DFT results

At the r²SCAN+rVV10 level, BaBi2Ta2O9 (I4/mmm) shows a ΔH<sub>f</sub> of -2.6 eV per atom.
At the r²SCAN+U level, Co<sub>2</sub>Na<sub>7</sub>O<sub>6</sub>Rb (C2/m) shows a ΔH<sub>f</sub> of -1.4 eV per atom.
According to r²SCAN+rVV10, CdCsHoTe<sub>3</sub> (Cmcm) has a ΔH<sub>f</sub> of -1.3 eV per atom.
According to r2SCAN, Cu2ZnSiSe2S2 (C2) has a ΔH<sub>f</sub> of -0.6 eV per atom.